Computed values

DFT-r2SCAN gives K4Pa3UO12 (Im-3m) a mean electron mass of 14.00 electron masses.
r²SCAN+U gives CaFe2O4 (monocalcium ferrite) (Pnma, no. 62) a mean electron mass of 2.60 electron masses.
DFT-r2SCAN predicts that LiAsO3 (lithium metaarsenate) (C2/c, no. 15) has a mean electron mass of 0.57 electron masses.
r²SCAN+rVV10 gives Au2K2P2Se6 (C2/m, no. 12) a mean electron mass of 0.35 electron masses.
r²SCAN+U predicts that La3YFe4O12 (Pm) has a mean electron mass of 12.00 electron masses.
DFT-r2SCAN gives WTbB4 (Pbam, no. 55) a mean electron mass of 0.50 electron masses.
r²SCAN+U predicts that MnBaNa2F6 (R3, no. 146) has a mean electron mass of 0.56 electron masses.
r²SCAN+rVV10 predicts that C10H20MgO12 (P-1, no. 2) has a mean electron mass of 2.30 electron masses.
r²SCAN+rVV10 gives PN4H8Cl (Pbcn) a mean electron mass of 0.49 electron masses.
r²SCAN+U predicts that Sr3CoNbO7 (Aea2) has a mean electron mass of 0.51 electron masses.
r²SCAN+U predicts that TaCeSr2O6 (P21/c, no. 14) has a mean electron mass of 1.00 electron masses.
DFT-r2SCAN predicts that WAmSrNaO6 (Cm, no. 8) has a mean electron mass of 9.00 electron masses.
r²SCAN+rVV10 gives HgNaCsTe2 (I-4m2, no. 119) a mean electron mass of 0.15 electron masses.
r²SCAN+rVV10 gives C9H13NO3S2 (Pmn21, no. 31) a mean electron mass of 2.60 electron masses.
r²SCAN+U predicts that NiBiB3O7 (Aem2, no. 39) has a mean electron mass of 0.73 electron masses.
DFT-r2SCAN gives KNa3Se2O6 (P-3, no. 147) a mean electron mass of 1.30 electron masses.
r²SCAN+rVV10 gives SrGdAuTe3 (Cmcm) a mean electron mass of 0.62 electron masses.
DFT-r2SCAN predicts that HfPtSr2O6 (Fm-3m, no. 225) has a mean electron mass of 0.51 electron masses.
DFT-r2SCAN predicts that frankdicksonite (barium difluoride) has a mean electron mass of 0.51 electron masses.
DFT-r2SCAN gives Ba3Zn2(BO3)3F (Pnma) a mean electron mass of 0.53 electron masses.
DFT-r2SCAN predicts that K4GeO3N2H4 (P21/c, no. 14) has a mean electron mass of 0.49 electron masses.
r²SCAN+rVV10 gives Ga2NaKI4 (P2/m, no. 10) a mean electron mass of 0.46 electron masses.
DFT-r2SCAN predicts that Sc3PdAg3O8 (C2/m, no. 12) has a mean electron mass of 1.50 electron masses.
DFT-r2SCAN predicts that SrSi7P10 (P1, no. 1) has a mean electron mass of 0.39 electron masses.